Calculations on MnTi2(PO4)3 in R-3c with r2SCAN+U yield a calculated E$_{g}$^dir of 0.22 eV.
Calculations on Sr$_{2}$BiSbS$_{5}$ in Cmc2$_{1}$, no. 36 with HSE06 hybrid DFT yield a calculated E$_{g}$^dir of 0.99 eV, a calculated band gap with SOC of 0.25 eV and a calculated smallest direct gap including spin–orbit coupling (SOC) of 0.93 eV.